Computed values

| formula | symmetry | system | method | result |
|---|---|---|---|---|
| Hf1 Nb2 Ta2 | No. 2 | - | PBEsol+DMFT | largest lasting moment of a d shell in the paramagnet 0.146 μB; largest instantaneous moment of a d shell 1.738 μB; mass enhancement of the quasiparticles 1.050 |
| C1 N1 V1 W1 | No. 156 | - | PBEsol+DMFT | largest lasting moment of a d shell in the paramagnet 0.098 μB; largest instantaneous moment of a d shell 1.729 μB; mass enhancement of the quasiparticles 1.180 |
| Mg1 Ni2 Zr1 | No. 225 | - | PBEsol+DMFT | largest lasting moment of a d shell in the paramagnet 0.087 μB; largest instantaneous moment of a d shell 0.994 μB; mass enhancement of the quasiparticles 1.235 |
| Ba1 Bi2 Mn2 | No. 139 | at 2 GPa | PBEsol+DMFT | largest lasting moment of a d shell in the paramagnet 4.684 μB; largest instantaneous moment of a d shell 4.721 μB |